the bands' velocities (r2SCAN, with PBEsol's spin-orbit correction) predicts that YHfZr$_{2}$N$_{4}$ (R3m, No. 160) has an unscreened plasma frequency (r2SCAN, spin-orbit corrected where applicable) of 6.66 eV.

the bands' velocities (r2SCAN, with PBEsol's spin-orbit correction) predicts that Sc3HfN4 (Cmmm) has an unscreened plasma frequency (r2SCAN, spin-orbit corrected where applicable) of 5.16 eV.

the bands' velocities (r2SCAN, with PBEsol's spin-orbit correction) predicts that Pt$_{3}$Cu$_{4}$Zn (Immm, No. 71) has an unscreened plasma frequency (r2SCAN, spin-orbit corrected where applicable) of 4.49 eV.

the bands' velocities (r2SCAN, with PBEsol's spin-orbit correction) predicts that alpha-tantalum hemicarbide has an unscreened plasma frequency (r2SCAN, spin-orbit corrected where applicable) of 2.73 eV.

the bands' velocities (r2SCAN, with PBEsol's spin-orbit correction) gives ZrTaN (P4/nmm, No. 129) an unscreened plasma frequency (r2SCAN, spin-orbit corrected where applicable) of 5.08 eV.

the bands' velocities (r2SCAN, with PBEsol's spin-orbit correction) predicts that CuTl2P (R3m) has an unscreened plasma frequency (r2SCAN, spin-orbit corrected where applicable) of 3.08 eV.

the bands' velocities (r2SCAN, with PBEsol's spin-orbit correction) gives Sc$_{3}$SnSb$_{2}$ (Cmcm, No. 63) (spin-orbit: if heavy) an unscreened plasma frequency (r2SCAN, spin-orbit corrected where applicable) of 2.08 eV.

the bands' velocities (r2SCAN, with PBEsol's spin-orbit correction) gives Au$_{4}$In$_{3}$Pb$_{3}$ (P3m1, No. 156) an unscreened plasma frequency (r2SCAN, spin-orbit corrected where applicable) of 4.69 eV.